Computed values

ScCo₃B₂ (space group P6/mmm, #191) by r2SCAN + SOC => anisotropy constant K 0.11 MJ/m³, E_MCA 0.014 meV per magnetic atom
CaMnNiGe₂ (space group I4̄m2, #119) by r2SCAN + SOC => anisotropy constant K 0.033 MJ/m³, E_MCA 0.018 meV per magnetic atom